According to RPBE//r²SCAN+rVV10, the reaction O-H* + O-TaCl4* → (O)2TaCl3* + HCl (later ligand exchange; following O-H* + TaCl5 → O-TaCl4* + HCl; the grafted Ta is bonded to one O of the surface; one surface proton has also moved) on amorphous Ta₂O₅ with 4.7 OH/nm² (1.27 nm² simulation cell) (remark: r2SCAN+rVV10 missed its lab check on barriers; may be largely strain; one patch of a glass that a learned potential made) has a barrier height of 0.80 eV and an energy barrier of the reverse surface reaction, from adsorbed products of 0.30 eV.
At the DFT-HSE06 level, Ti_Cd in zinc blende CdTe (F-43m) (total magnetic moment 1 μB for q = +1 and 2 μB for q = 0) shows a mass-weighted displacement ΔQ between charge states +1 and 0 of 3.06 amu^½ Å and a maximum ionic displacement between the +1 and 0 charge states of 0.10 angstrom.
At the PBE0-D3(BJ)/SMD//B3LYP-D4 level, the aqueous cleavage of the Si-Ge bond of SiF3-Ge(GeH3)3 (a cluster model of SiGe) by F⁻ (3 further explicit waters, etchant at 1 mol/L, associative path) (remark: this method missed its lab check; the change with temperature is unreliable; rough, as its top isn't a saddle; ωB97M-V's barriers for Ge and SiGe are far above those from measured etch rates) shows a log10 of the Eyring rate constant per bond (s⁻¹) at 80 °C and 1 M etchant of 5.9.
At the DD-PBE0 on HSE06 geometries level, Ni_Sn in rutile SnO₂ (charge -2, spin 1, about D2h symmetry, nucleus: Ni with 6 O at 2.08 to 2.09 Å, part of the defect and with the most spin) (remark: transition-metal guests' couplings missed their lab check; the orbital term is left out, and may be large) shows a dipolar hyperfine parameter T for ⁶¹Ni (A∥ = A_iso + 2T) of -3.80 MHz.
According to DFT-HSE06, Tiᵢ in zircon-type ZrSiO₄ (Δμi = 0 for all elements, relative to the elemental phases) (remark: a lower state may be missing; a hybrid suits this metal reservoir poorly; not checked against measurements) has a formation energy E_f of the defect with charge 0 for a Fermi level at the top of the valence band of 4.31 eV, a formation energy E_f of the defect with charge -1 for a Fermi level at the top of the valence band of 10.18 eV and a formation energy E_f of the defect with charge -2 for a Fermi level at the top of the valence band of 16.49 eV.
At the PBEsol on HSE06 geometries level, Ca on Al's site next to Si on Al's site in α-Al2O3 (R-3c) (charge +1, spin 1/2, about C1 symmetry, nucleus: Al with 6 O at 1.80 to 2.01 Å, 2.0 Å from the atom with the most spin) (remark: the isotropic part lacks core polarization) shows a ²⁷Al isotropic hyperfine coupling constant of -12.0 MHz and a ²⁷Al anisotropic hyperfine constant b (A∥ = a + 2b) of 0.64 MHz.
At the DFT-HSE06 level, W_Hf-C_O in ordered Hf₀.₅Zr₀.₅O₂ (Pc) (polar orthorhombic phase, Hf and Zr in alternate (001) planes, charge +1, spin 1/2, on the O site with 2 Hf and 1 Zr at a mean 2.11 Å, about C1 symmetry, nucleus: W with 1 C at 1.85 Å and 6 O at 1.99 to 2.28 Å, part of the defect, 1.85 Å from the atom with the most spin) (remark: transition-metal guests' couplings missed their lab check; this charge is never the stable one; much of the isotropic part may be the PAW potential's error; the PAW potential made test molecules' isotropic parts too large; the orbital term is left out, and may be large; the isotropic part lacks core polarization; in a test radical the isotropic part was over 25% off the all-electron value) shows a tungsten-183 isotropic HFCC of -45.6 MHz.
According to DFT-PBEsol, a 3-atom Re cluster on θ-TaN(0001), with a full layer of NH in the places of the next N (lowest heaped or upright form) (remark: an idealized termination) has a minimum intra-cluster Re-Re bond length of 2.28 angstrom, a minimum distance to surface N atoms of 1.97 angstrom, a net Bader charge of the cluster of 1.23 e, a cluster-projected net spin moment, Hirshfeld scheme of 0.0 Bohr magnetons and a cluster–substrate binding energy excluding the relaxation of the detached cluster (positive = bound) of 7.62 eV.
At the RPBE on r²SCAN geometries level, interstitial vanadium diffusion in Ti₂CN (I4₁/amd) (ordered phase of the alloy) (remark: not checked against measurements) shows a diffusion barrier along [100] of 0.64 eV, a barrier to long-range 3D migration of 0.97 eV and a highest saddle-point energy along the V diffusion path relative to bulk V of 7.63 eV.
According to r²SCAN+rVV10 on rescaled rev-vdW-DF2 geometries, nitrogen in-diffusion at the stepped Rh(211) surface (N coverage 5.6 nm⁻² (4 per cell), least strongly bound atom, lowest-energy subsurface site at depth ≤ 2.15 Å → lowest-energy site at depth 2.15–4.3 Å, others stay on the surface) (remark: not checked against measurements; the slab may have a lower magnetic state; not the effective barrier, as the route passes a lower minimum that would trap the atom) has an energy of the saddle point relative to the starting site, without zero-point energy of 2.06 eV.
At the DD-r²SCAN level, Ni_Y in bixbyite Y₂O₃ (6-coordinate Y site, mean Y–O bond length 2.28 Å, spin-only moments 2 μB (charge -1) and 1 μB (charge -2), charge -1 in a higher-lying local minimum) (remark: one vibration describes it poorly; such values missed their lab check) shows a Huang–Rhys factor in charge state -1, starting from the geometry of charge state -2 of 76, an effective vibrational quantum ħΩ at charge -1 along the generalized coordinate Q between charge states -1 and -2 of 20 meV and an effective vibrational quantum ħΩ at charge -2 along the generalized coordinate Q between charge states -1 and -2 of 20 meV.
According to LDA on r²SCAN+rVV10 geometries, an unsupported 6-cation-layer slab model of the rutile (P42/mnm) TiO₂ (110) surface ((2×1) surface supercell, unpassivated, 2 Gd_Ti + 1 V_O per 38 Å², dopants in the central layers) (remark: not checked against measurements) has a solution energy (taking up bixbyite Gd2O3 and giving off rutile TiO2) of 0.705 eV per Gd and an absolute change in vacuum-level offset upon doping of 0.75 eV.
According to r²SCAN+rVV10, Ni at the Cu(111)/bilayer graphene coincidence interface (one solute atom per 0.66 nm², matched at 12:13 surface cells, rotated by 16.1°, graphene strained by -1.5% and -1.5%) (remark: the same calculation in r2SCAN missed its lab check; an idealized interface, with no sites tried inside the graphene) has a W_sep(with solute) − W_sep(clean) per solute atom (Rice-Wang, solute on the graphene fracture surface) of 3.72 eV and a ΔW_sep per unit area, solute residing on the graphene fracture face of 0.90 J m⁻².
At the DFT-r2SCAN level, Beᵢ-As_N in alpha-GaN (charge +2, atom: Ga with 3 N at 1.89 to 2.02 Å, 1 As at 2.26 Å and 1 Be at 2.58 Å, 2.3 Å from the defect) shows a ground-state Bader charge of Ga of 1.39 e and a Ga Bader charge variation ΔQ with respect to the perfect lattice of -0.22 e.
At the HISS level, an O vacancy with 2 Al in place of 2 Hf beside it near the interface of amorphous HfO2 on amorphous In2O3 (2.0 Å into the amorphous HfO2 from interface 1) (remark: one site in one model; the defect moves or rebonds away from this site; a nearby site is lower; a lower state of another sort isn't counted; includes a wider rearrangement of the stack; involves a charge at which the stack's own anions bond to each other; the same calculation in HSE06 missed its lab check) shows a defect level (+2/0) above EV of a-In₂O₃ of 2.07 eV.
At the binary-encounter-Bethe (BEB) theory on G0W0 levels//ωB97X-D3(BJ) level, gaseous Ni(NMe2)2 (name: bis(dimethylamido)nickel) (remark: not checked against measurements; a ground state's spin is unsure) shows a σ_ion (total, electron impact, 50 eV) of 19.9 Å², a σ_ion (total, electron impact, 70 eV) of 21.3 Å², a σ_ion (total, electron impact, 100 eV) of 21.1 Å², a σ_ion (total, electron impact, 200 eV) of 17.5 Å², a σ_ion (total, electron impact, 500 eV) of 10.8 Å² and a σ_ion (total, electron impact, 1000 eV) of 6.71 Å².